Simulation summary

rev-vdW-DF2 predicts that Ru in place of one Ni atom 4.4 Å below the Ni-terminated δ-Ni2Si(100) surface (axes b < a < c) has a height h of Ru above the top atoms of the bare surface of -4.33 Å, a shift of Ru from its lattice site of 0.08 Å, a minimum Ru–Si interatomic distance of 2.39 Å, a minimum Ru–Ni interatomic distance of 2.62 Å, an AIM atomic charge q_Ru of -0.54 e and a maximum displacement of the host atoms of 0.17 Å.
rev-vdW-DF2 predicts that Ru in place of one Ti atom in the top plane of the Si/Ti-terminated C54-TiSi2(131) surface (a < b < c setting) has a height h of Ru above the top atoms of the bare surface of -0.42 Å, a shift of Ru from its lattice site of 0.38 Å, a minimum Ru–Si interatomic distance of 2.44 Å, a minimum Ru–Ti interatomic distance of 2.82 Å, an AIM atomic charge q_Ru of -0.83 e and a maximum displacement of the host atoms of 0.22 Å.
rev-vdW-DF2 predicts that the Si-terminated PtSi(011) surface with one Si atom at 3.1 Å depth replaced by Ru (axes chosen so that b < a < c) has a height h of Ru above the top atoms of the bare surface of -2.60 Å, a shift of Ru from its lattice site of 0.51 Å, a minimum Ru–Si interatomic distance of 2.43 Å, a minimum Ru–Pt interatomic distance of 2.73 Å, an AIM atomic charge q_Ru of -0.21 e and a maximum displacement of the host atoms of 0.86 Å.
rev-vdW-DF2 gives the Ru_Zr defect 4.6 Å beneath the Si-terminated (021) surface of ZrSi2 (axes c < a < b) a height h of Ru above the top atoms of the bare surface of -4.69 Å, a shift of Ru from its lattice site of 0.36 Å, a minimum Ru–Si interatomic distance of 2.49 Å, an AIM atomic charge q_Ru of -0.56 e and a maximum displacement of the host atoms of 0.18 Å.
rev-vdW-DF2 predicts that Ru in place of one Mo atom 1.7 Å below the Si-terminated hexagonal MoSi2(10-11) surface has a height h of Ru above the top atoms of the bare surface of -1.83 Å, a shift of Ru from its lattice site of 0.16 Å, a minimum Ru–Si interatomic distance of 2.50 Å, an AIM atomic charge q_Ru of -0.65 e and a maximum displacement of the host atoms of 0.12 Å.
rev-vdW-DF2 predicts that Ru in place of one Cu atom 5.4 Å below the Cu(100) surface has a height h of Ru above the top atoms of the bare surface of -5.34 Å, a shift of Ru from its lattice site of 0.02 Å, a minimum Ru–Cu interatomic distance of 2.56 Å, an AIM atomic charge q_Ru of -0.22 e and a maximum displacement of the host atoms of 0.06 Å.
rev-vdW-DF2 predicts that Ru-doped Mo(100) (one substitutional dopant, site 4.6 Å below the surface) has a height h of Ru above the top atoms of the bare surface of -4.62 Å, a shift of Ru from its lattice site of 0.02 Å, a minimum Ru–Mo interatomic distance of 2.74 Å, an AIM atomic charge q_Ru of -0.75 e and a maximum displacement of the host atoms of 0.05 Å.
rev-vdW-DF2 predicts that the Sc-terminated ScSi(010) surface with one Sc atom at 4.8 Å depth replaced by Ru (axes c < a < b) (remark: run without spin, though it may be magnetic) has a height h of Ru above the top atoms of the bare surface of -4.90 Å, a shift of Ru from its lattice site of 0.08 Å, a minimum Ru–Si interatomic distance of 2.56 Å, an AIM atomic charge q_Ru of -0.49 e and a maximum displacement of the host atoms of 0.26 Å.